Calculated properties

| Compound | Space group | Theory | Formation energy per atom [eV/atom] |
|---|---|---|---|
| Hf3PdZn2 | P4mm | r2SCAN | -0.4 |
| La2SnZn2 | Cmmm | r2SCAN | -0.6 |
| BaBi2Zr | R-3m | r²SCAN+rVV10 | -0.8 |
| BaCs2Se7U2 | I4/mmm | r²SCAN+rVV10 | -1.6 |